Calculated properties

r2SCAN meta-GGA predicts that ordered ZnGa₀.₅Al₀.₅ (space group C2/m) has a B_0 of 82 GPa.

r2SCAN meta-GGA predicts that Pd₂La₂SiAs (space group P6̄m2) has a ρλ along the worst axis of 166 ×10⁻¹⁶ Ω m².

r2SCAN meta-GGA gives MgThGd₂ (space group P4/mmm) an enthalpy of formation of 0.0 eV/atom.

r2SCAN meta-GGA predicts that InPb₂GeS₅ (space group Cmc2₁) has a calculated energy band gap of 0.0 eV.